Computed values

Compound, Space group, Method, Highest spin magnetic moment among all atomic sites [Bohr magnetons]
tetragonal Na2CuMnF6, P4mm, PBE+U, 4.600